First-principles data

the gas-phase reaction cyclo[C(CH3)CH2CH2CH2CH] → cyclo[C(CH3)CH2CH2CHCH] + H was studied in PBE0-D3(BJ) (remark: not checked against measurements), where its reaction enthalpy at 298 K equals 331.1 kJ/mol and its reaction entropy at 298 K and 1 bar equals 118 J/(mol K).
the gas-phase reaction CH3CH2SH + SiH(OSiH3)3 → H2 + Si(OSiH3)3(SCH2CH3) (second reactant: a molecular model of a hydride; surface modeled: silica) was studied in PW6B95-D3(BJ)//ωB97X-D3(BJ) (remark: not checked against measurements), where its reaction enthalpy at 298 K equals -54.9 kJ/mol.
the gas-phase reaction ZrI4 + H2S → ZrI3(SH) + HI was studied in r²SCAN-D4//PBE0-D3(BJ) (remark: not checked against measurements), where its reaction enthalpy at 298 K equals 51.4 kJ/mol.
Within PW6B95-D3(BJ)//ωB97X-D3(BJ), the gas-phase proton-transfer reaction TiCl4 + H2O2 → Ti(OOH)Cl3 + HCl (remark: the same calculation in ωB97M-V missed its lab check on transition metals' reaction enthalpies) is found to have a reaction enthalpy at 298 K of -6.2 kJ/mol.
Within ωB97M(2)//PBE0-D3(BJ), the gas-phase reaction La(nPr)3 → LaH(nPr)2 + propene (remark: not checked against measurements) is found to have a reaction enthalpy at 298 K of 114.4 kJ/mol.
Within PW6B95-D3(BJ)//ωB97X-D3(BJ), the gas-phase abstraction Ru(CH2CHCHCH2)(PhEt) + Cl → Ru(cyclo[C(CHCH3)CHCHCHCHCH])(CH2CHCHCH2) + HCl (PhEt: ethylbenzene) (remark: the same calculation in ωB97M-V missed its lab check on transition metals' reaction enthalpies) is found to have a reaction enthalpy at 298 K of -64.9 kJ/mol.
the gas-phase reaction BF3 → BF2 + F was studied in RPBE//PBE0-D3(BJ) (remark: not checked against measurements), where its reaction enthalpy at 298 K equals 670.2 kJ/mol.
the gas-phase reaction SiF3CH3 → SiF2CH2 + HF was studied in ωB97M(2)//PBE0-D3(BJ) (remark: not checked against measurements), where its reaction enthalpy at 298 K equals 430.9 kJ/mol.
Within PW6B95-D3(BJ)//ωB97X-D3(BJ), the gas-phase Cl/N(CH3)2 exchange between MoCl4 and Al(N(CH3)2)3 yielding Mo(N(CH3)2)Cl3 and Al(N(CH3)2)2Cl (remark: not checked against measurements) is found to have a reaction enthalpy at 298 K of -67.6 kJ/mol.
the gas-phase reaction GaH2(NiPr2) → GaH2(NHiPr) + propene was studied in r²SCAN-D4//PBE0-D3(BJ) (remark: not checked against measurements), where its reaction enthalpy at 298 K equals 63.5 kJ/mol.
Within ωB97M(2)//PBE0-D3(BJ), the gas-phase reaction Co(acac)2 + H2O → Co(OH)(acac) + Hacac (acac: acetylacetonato) (remark: not checked against measurements) is found to have a reaction enthalpy at 298 K of 124.8 kJ/mol.
Within r²SCAN-D4//ωB97X-D3(BJ), the gas-phase reaction HfCl4 + Si(OCH3)(OSiH3)3 → Hf(CH3O)Cl3 + SiCl(OSiH3)3 (second reactant: a molecular model of a methoxy group; surface modeled: silica) (remark: not checked against measurements) is found to have a reaction enthalpy at 298 K of 14.0 kJ/mol.
Within ωB97M(2)//PBE0-D3(BJ), the gas-phase reaction MoEt4 → MoHEt3 + C2H4 (remark: not checked against measurements) is found to have a reaction enthalpy at 298 K of 127.1 kJ/mol.
the gas-phase insertion reaction of SiCl2 with SiH2I2 giving SiHCl2SiHI2 was studied in PW6B95-D3(BJ)//ωB97X-D3(BJ), where its reaction enthalpy at 298 K equals -143.5 kJ/mol.
the protonolysis reaction WCl5 + CH3CH(CH3)OH → W(CH3CH(CH3)O)Cl4 + HCl in the gas phase was studied in PBE0-D3(BJ)//ωB97X-D3(BJ) (remark: the same calculation in ωB97M-V missed its lab check on transition metals' reaction enthalpies; strong spin-orbit coupling is left out), where its reaction enthalpy at 298 K equals -50.0 kJ/mol.
the gas-phase reaction MoOCl4 + Si(OH)(OSiH3)3 → MoO(OSi(OSiH3)3)Cl3 + HCl (second reactant: a molecular model of a lone silanol; surface modeled: silica) was studied in ωB97M-V//ωB97X-D3(BJ) (remark: not checked against measurements; the new group bends back onto the metal, which a surface may not allow), where its reaction enthalpy at 298 K equals -43.8 kJ/mol, its Gibbs energy of reaction at 100 °C and 1 bar equals -19.8 kJ/mol, its Gibbs energy of reaction at 200 °C and 1 bar equals -14.0 kJ/mol, its Gibbs energy of reaction at 300 °C and 1 bar equals -8.4 kJ/mol and its Gibbs energy of reaction at 400 °C and 1 bar equals -3.0 kJ/mol.